Computed values

- trigonal Bi4In2S9 (space group #165): r2SCAN + SOC (remark: The undoped crystal's own electrons and holes change the coefficient by 10 μV/K or more up to 10¹⁸ per cm³ at 600 K and up to 10¹⁹ at 900 K, and the second set's often at heavier doping and lower temperature too. Those values hang on the gap, and on giving electrons and holes the same relaxation time. r2SCAN usually makes a gap too narrow. HSE06 gives these bands a gap of 0.86 eV) conductivity-to-relaxation-time ratio (undoped, a direction, 300 K) 8e-06 ×10¹⁸ per Ω m s, conductivity-to-relaxation-time ratio (undoped, a direction, 600 K) 0.0089 ×10¹⁸ per Ω m s, conductivity-to-relaxation-time ratio (undoped, a direction, 900 K) 0.12 ×10¹⁸ per Ω m s
- monoclinic LiP (lithium monophosphide) (space group #14): r2SCAN + SOC (remark: The undoped crystal's own electrons and holes change the coefficient by 10 μV/K or more up to 10¹⁸ per cm³ at 900 K, and the second set's often at heavier doping and lower temperature too. Those values hang on the gap, and on giving electrons and holes the same relaxation time. r2SCAN usually makes a gap too narrow. HSE06 gives these bands a gap of 1.49 eV) intrinsic conductivity per unit relaxation time (σ/τ) at T = 600 K 0.00016 ×10¹⁸ per Ω m s, intrinsic conductivity per unit relaxation time (σ/τ) at T = 900 K 0.011 ×10¹⁸ per Ω m s
- hexagonal LiBaSb (space group #194): HSE06 + SOC conductivity-to-relaxation-time ratio (undoped, a direction, 600 K) 0.00028 ×10¹⁸ per Ω m s, conductivity-to-relaxation-time ratio (undoped, a direction, 900 K) 0.015 ×10¹⁸ per Ω m s, c-axis electrical conductivity per relaxation time σ/τ of the undoped material at 600 K 0.00020 ×10¹⁸ per Ω m s, c-axis electrical conductivity per relaxation time σ/τ of the undoped material at 900 K 0.011 ×10¹⁸ per Ω m s
- AgBiP2S6 (space group P-1): r2SCAN + SOC (remark: The undoped crystal's own electrons and holes change the coefficient by 10 μV/K or more up to 10¹⁸ per cm³ at 900 K, and the second set's often at heavier doping and lower temperature too. Those values hang on the gap, and on giving electrons and holes the same relaxation time. r2SCAN usually makes a gap too narrow. HSE06 gives these bands a gap of 1.56 eV) intrinsic conductivity per unit relaxation time (σ/τ) at T = 600 K 0.00023 ×10¹⁸ per Ω m s, intrinsic conductivity per unit relaxation time (σ/τ) at T = 900 K 0.010 ×10¹⁸ per Ω m s
- orthorhombic ErPdP (space group #62): r2SCAN + SOC (remark: The undoped crystal's own electrons and holes change the coefficient by 10 μV/K or more up to 10¹⁹ per cm³ at 300 K, up to 10²⁰ at 600 K and up to 10²⁰ at 900 K, and the second set's often at heavier doping and lower temperature too. Those values, of which some even have their sign reversed, hang on the overlap, and on giving electrons and holes the same relaxation time. r2SCAN can close a real gap. In the DFT code and without spin-orbit coupling, HSE06 gives these bands no gap) c-axis electrical conductivity per relaxation time σ/τ of the undoped material at 300 K 3.3 ×10¹⁸ per Ω m s, c-axis electrical conductivity per relaxation time σ/τ of the undoped material at 600 K 7.4 ×10¹⁸ per Ω m s, c-axis electrical conductivity per relaxation time σ/τ of the undoped material at 900 K 12 ×10¹⁸ per Ω m s
- rhombohedral Sn3TeS8 (space group #166): HSE06 + SOC conductivity-to-relaxation-time ratio (undoped, a direction, 600 K) 0.0014 ×10¹⁸ per Ω m s, conductivity-to-relaxation-time ratio (undoped, a direction, 900 K) 0.050 ×10¹⁸ per Ω m s, c-axis electrical conductivity per relaxation time σ/τ of the undoped material at 600 K 0.00064 ×10¹⁸ per Ω m s, c-axis electrical conductivity per relaxation time σ/τ of the undoped material at 900 K 0.024 ×10¹⁸ per Ω m s
- rhombohedral Cu3NbTe3Se (space group #160): r2SCAN + SOC (remark: The undoped crystal's own electrons and holes change the coefficient by 10 μV/K or more up to 10¹⁸ per cm³ at 900 K, and the second set's often at heavier doping and lower temperature too. Those values hang on the gap, and on giving electrons and holes the same relaxation time. r2SCAN usually makes a gap too narrow. HSE06 gives these bands a gap of 1.40 eV) intrinsic conductivity per unit relaxation time (σ/τ) at T = 600 K 0.00043 ×10¹⁸ per Ω m s, intrinsic conductivity per unit relaxation time (σ/τ) at T = 900 K 0.019 ×10¹⁸ per Ω m s
- monoclinic MoP4 (molybdenum tetraphosphide) (space group #15): r2SCAN + SOC (remark: The undoped crystal's own electrons and holes change the coefficient by 10 μV/K or more up to 10²⁰ per cm³ at 300 K, up to 10²⁰ at 600 K and up to 10²⁰ at 900 K, and the second set's often at heavier doping and lower temperature too. Those values, of which some even have their sign reversed, hang on the overlap, and on giving electrons and holes the same relaxation time. r2SCAN can close a real gap. HSE06 gives these bands a gap of 0.03 eV) undoped σ/τ along the least conducting axis at 300 K 14 ×10¹⁸ per Ω m s, undoped σ/τ along the least conducting axis at 600 K 18 ×10¹⁸ per Ω m s, undoped σ/τ along the least conducting axis at 900 K 22 ×10¹⁸ per Ω m s
- tetragonal ThAgPO (space group #129): r2SCAN + SOC (remark: The undoped crystal's own electrons and holes change the coefficient by 10 μV/K or more up to 10¹⁸ per cm³ at 300 K, up to 10¹⁹ at 600 K and up to 10¹⁹ at 900 K, and the second set's often at heavier doping and lower temperature too. Those values hang on the gap, and on giving electrons and holes the same relaxation time. r2SCAN usually makes a gap too narrow. HSE06 gives these bands a gap of 0.30 eV) conductivity-to-relaxation-time ratio (undoped, a direction, 300 K) 0.19 ×10¹⁸ per Ω m s, conductivity-to-relaxation-time ratio (undoped, a direction, 600 K) 1.1 ×10¹⁸ per Ω m s, conductivity-to-relaxation-time ratio (undoped, a direction, 900 K) 2.7 ×10¹⁸ per Ω m s, c-axis electrical conductivity per relaxation time σ/τ of the undoped material at 300 K 0.046 ×10¹⁸ per Ω m s, c-axis electrical conductivity per relaxation time σ/τ of the undoped material at 600 K 0.29 ×10¹⁸ per Ω m s, c-axis electrical conductivity per relaxation time σ/τ of the undoped material at 900 K 0.67 ×10¹⁸ per Ω m s
- LaCuMgSe3 (space group P21/m): r2SCAN + SOC (remark: The undoped crystal's own electrons and holes change the coefficient by 10 μV/K or more up to 10¹⁸ per cm³ at 900 K, and the second set's often at heavier doping and lower temperature too. Those values hang on the gap, and on giving electrons and holes the same relaxation time. r2SCAN usually makes a gap too narrow. HSE06 gives these bands a gap of 1.49 eV) σ/τ in the direction of maximum conductivity at zero doping and T = 600 K 0.00067 ×10¹⁸ per Ω m s, σ/τ in the direction of maximum conductivity at zero doping and T = 900 K 0.027 ×10¹⁸ per Ω m s, undoped conductivity-to-relaxation-time ratio in the second most conductive principal direction at 600 K 0.00051 ×10¹⁸ per Ω m s, undoped conductivity-to-relaxation-time ratio in the second most conductive principal direction at 900 K 0.021 ×10¹⁸ per Ω m s, undoped σ/τ along the least conducting axis at 600 K 0.00014 ×10¹⁸ per Ω m s, undoped σ/τ along the least conducting axis at 900 K 0.0055 ×10¹⁸ per Ω m s
- AgSnVO5 (space group C2/c): r2SCAN + SOC (remark: The undoped crystal's own electrons and holes change the coefficient by 10 μV/K or more up to 10¹⁸ per cm³ at 900 K, and the second set's often at heavier doping and lower temperature too. Those values hang on the gap, and on giving electrons and holes the same relaxation time. r2SCAN usually makes a gap too narrow. HSE06 gives these bands a gap of 2.76 eV; The holes are so heavy that they may hop rather than move in bands, which the calculation assumes) σ/τ in the direction of maximum conductivity at zero doping and T = 900 K 0.00088 ×10¹⁸ per Ω m s, undoped conductivity-to-relaxation-time ratio in the second most conductive principal direction at 900 K 0.00087 ×10¹⁸ per Ω m s, undoped σ/τ along the least conducting axis at 900 K 0.00052 ×10¹⁸ per Ω m s
- PbS (space group Cmcm): r2SCAN + SOC (remark: The undoped crystal's own electrons and holes change the coefficient by 10 μV/K or more up to 10¹⁸ per cm³ at 900 K, and the second set's often at heavier doping and lower temperature too. Those values hang on the gap, and on giving electrons and holes the same relaxation time. r2SCAN usually makes a gap too narrow. HSE06 gives these bands a gap of 1.29 eV) conductivity-to-relaxation-time ratio (undoped, a direction, 600 K) 0.00035 ×10¹⁸ per Ω m s, conductivity-to-relaxation-time ratio (undoped, a direction, 900 K) 0.023 ×10¹⁸ per Ω m s, intrinsic electrical conductivity in the b direction divided by the relaxation time at 600 K 0.00032 ×10¹⁸ per Ω m s, intrinsic electrical conductivity in the b direction divided by the relaxation time at 900 K 0.024 ×10¹⁸ per Ω m s, c-axis electrical conductivity per relaxation time σ/τ of the undoped material at 600 K 0.00034 ×10¹⁸ per Ω m s, c-axis electrical conductivity per relaxation time σ/τ of the undoped material at 900 K 0.022 ×10¹⁸ per Ω m s
- Ca2InN (space group Cmcm): r2SCAN + SOC (remark: The undoped crystal's own electrons and holes change the coefficient by 10 μV/K or more up to 10²¹ per cm³ at 300 K, up to 10²¹ at 600 K and up to 10²¹ at 900 K, and the second set's often at heavier doping and lower temperature too. Those values hang on the overlap, and on giving electrons and holes the same relaxation time. r2SCAN can close a real gap. HSE06 gives these bands no gap) conductivity-to-relaxation-time ratio (undoped, a direction, 300 K) 300 ×10¹⁸ per Ω m s, conductivity-to-relaxation-time ratio (undoped, a direction, 600 K) 290 ×10¹⁸ per Ω m s, conductivity-to-relaxation-time ratio (undoped, a direction, 900 K) 280 ×10¹⁸ per Ω m s, intrinsic electrical conductivity in the b direction divided by the relaxation time at 300 K 5.7 ×10¹⁸ per Ω m s, intrinsic electrical conductivity in the b direction divided by the relaxation time at 600 K 5.7 ×10¹⁸ per Ω m s, intrinsic electrical conductivity in the b direction divided by the relaxation time at 900 K 5.9 ×10¹⁸ per Ω m s
- tetragonal Ag(XeF2)2(PF6) (space group #140): r2SCAN + SOC conductivity-to-relaxation-time ratio (undoped, a direction, 900 K) 0.00040 ×10¹⁸ per Ω m s, c-axis electrical conductivity per relaxation time σ/τ of the undoped material at 900 K 0.00053 ×10¹⁸ per Ω m s
- PdSnS (space group Pca21): HSE06 + SOC intrinsic conductivity per unit relaxation time (σ/τ) at T = 300 K 0.0045 ×10¹⁸ per Ω m s, intrinsic conductivity per unit relaxation time (σ/τ) at T = 600 K 0.38 ×10¹⁸ per Ω m s, intrinsic conductivity per unit relaxation time (σ/τ) at T = 900 K 2.2 ×10¹⁸ per Ω m s
- hexagonal Sc2O2Se (space group #194): r2SCAN + SOC conductivity-to-relaxation-time ratio (undoped, a direction, 900 K) 0.0023 ×10¹⁸ per Ω m s, c-axis electrical conductivity per relaxation time σ/τ of the undoped material at 900 K 0.00065 ×10¹⁸ per Ω m s